Simulation summary

We ran r²SCAN on HSE06 geometries on a phosphorus substitutional on germanium paired with an yttrium substitutional on germanium (PGe–YGe) in quartz-type GeO2 (charge +1, spin 1/2, about C1 symmetry, nucleus: Ge with 4 O at 1.71 to 1.77 Å, 4.04 Å from the atom with the most spin) (remark: a lower, rearranged state exists) and found that its germanium-73 quadrupole coupling constant (QCC) is 27.5 MHz and its net spin within the atom's Voronoi cell is -0.001 electrons.